Calculated properties

| crystal | symmetry | system | theory | directionally averaged tensile surface stress [N/m] |
|---|---|---|---|---|
| (100) BiSbS3 surface | Pnma | S termination above Sb | r2SCAN+rVV10 | 0.2 |